compound; system; theory; remark; result
thermal ALD of ZrSi2 on Si-terminated ZrSi2(021) (axes c < a < b) from ZrCp2Cl2, then Si3H8; doses: 10 Pa for 2 s then 100 Pa for 10 s, with 5 s purges; a mean-field microkinetic model on optB88-vdW//rev-vdW-DF2 (worse than guessing on published processes); "this model missed its lab check; the model has no sink for the precursor's carbon, so any that stays limits growth; no growth of ZrSi2, with solid SiC favoured; that may be false, as this functional puts deposition too far uphill"; "net Si growth per cycle at 100 °C 0.00 atoms/nm²; net Zr growth per cycle at 100 °C 0.00 atoms/nm²; net Si growth per cycle at 200 °C 0.00 atoms/nm²; net Zr growth per cycle at 200 °C 0.00 atoms/nm²; net Si growth per cycle at 300 °C 0.00 atoms/nm²; net Zr growth per cycle at 300 °C 0.00 atoms/nm²"
thermal ALD of TiSi2 on Si/Ti-terminated C54-TiSi2(131) (axes a < b < c) from Ti(CH3)Cl3, then SiHCl3, then H2; doses: 10 Pa for 2 s then 100 Pa for 10 s then 100 Pa for 10 s, with 5 s purges; a mean-field microkinetic model on rev-vdW-DF2 (worse than guessing on published processes); "this model missed its lab check; growth from the precursor alone may be false; the model has no sink for the precursor's carbon, so any that stays limits growth; some by-products' volatility is assumed; saturation is unsure, as dense layers rebuild the surface; by-products leave only because the model's crowding weakens their binding; self-limited growth, off the film's composition; the amount may depend on the film's assumed reach"; "net Si growth per cycle at 400 °C 0.84 atoms/nm²; net Ti growth per cycle at 400 °C 0.77 atoms/nm²"